First-principles data

A dilute Si solute in MgPd5P [P4/mmm] was studied in r2SCAN (remark: it replaces P; with a chemical potential of -2.25 eV for the replaced atom), where its heat of solution from its element equals -2.22 eV.
Within r2SCAN, an isolated Cu solute atom in Co3W [P-6m2] (remark: it replaces W; Another defect let the crystal relax to a form that is 4 meV per atom lower, so the crystal may be unstable, though in a metal so small a gain may come from the sampling of k-points; with a chemical potential of 0.0 eV for the replaced atom) is found to have a heat of solution from its element of -1.12 eV.
Within r2SCAN, a dilute N solute on P's site in BaIrP [P213] (remark: with a chemical potential of -2.54 eV for the replaced atom) is found to have a heat of solution from its element of 0.67 eV.
An isolated Cu solute atom in CdI2-type hafnium ditelluride was studied in r2SCAN+rVV10 (remark: it replaces Hf; with a chemical potential of -2.89 eV for the replaced atom), where its heat of solution from its element equals 1.16 eV.
A dilute Au solute in CoPd [Cmcm] was studied in r2SCAN (remark: it replaces Pd; with a chemical potential of -0.04 eV for the replaced atom), where its heat of solution from its element equals 0.31 eV.
An isolated Sr solute atom in AlHf3N [Cmcm] was studied in r2SCAN (remark: it replaces Hf; with a chemical potential of -0.44 eV for the replaced atom), where its heat of solution from its element equals 2.87 eV.
A dilute Y solute in CaAg2Ge2 [I4/mmm] was studied in r2SCAN (remark: it replaces Ca; with a chemical potential of -1.68 eV for the replaced atom), where its heat of solution from its element equals -2.08 eV.
Within r2SCAN, an isolated Cu solute atom in AlC2Zr3 MAX phase (remark: it replaces Al; with a chemical potential of -0.73 eV for the replaced atom) is found to have a heat of solution from its element of 0.66 eV.